Task: estimate the HSE06 result for MgAl4As4Te [No. 36].
Answer: calculated band-gap energy 2.3 eV